Simulation summary

| Formula | Symmetry | Case | Method | Remark | ΔE_sub [eV] |
|---|---|---|---|---|---|
| NiCuZn2 | Pmmm | Pd substituting for Ni, under -2.4% of biaxial strain in the (010) plane ({001} on the underlying tetragonal axes), 1 in 8 | GGA-PBEsol | doubtful: it includes the strain energy of another functional's geometry | -0.43 |
| CdZn2O3 | #44 | copper at the zinc position, 1 of 10 replaced | r²SCAN | doubtful: it includes the strain energy of another functional's geometry | 2.50 |
| TiTaNi4 | #216 | hafnium at the titanium position, 1 of 4 replaced | PET-OMat-S (machine-learned potential) | - | -0.28 |
| ScBS3 | #119 | beryllium at the boron position, 1 of 5 replaced | DFT-LDA | doubtful: it includes the strain energy of another functional's geometry | -1.23 |
| D019 Ti3Ga | #194 | lead at the gallium position, 1 of 6 replaced | GGA-PBEsol | - | 1.17 |
| MoSi2-type Hf2Cu | I4/mmm | Pt substituting for Cu, under -0.8% of biaxial strain in the (001) plane, 1 in 9 | vdW-DF-cx | doubtful: it includes the strain energy of another functional's geometry | -1.91 |
| Ti3Co3Ge2Si | P3 | Pb substituting for Ge (next to 6 Co and 3 Ti), 1 in 6 | r²SCAN | - | 2.21 |
| Hf2PtNiGe2 | #115 | silver at the nickel position, 1 of 4 replaced | GGA-PBEsol | doubtful: it includes the strain energy of another functional's geometry | 2.44 |